Computed values

3C-silicon carbide (F-43m), H_i, q = +1; r²SCAN + T-matrix (remark: not checked against measurements; the defect's scattering is probably a little low; a weak resonance can come from the cell's size; rough, as an atom is too loosely held to be harmonic; its structure depends on the supercell's size); phonon-scattering resonance frequency f_res 2.0 THz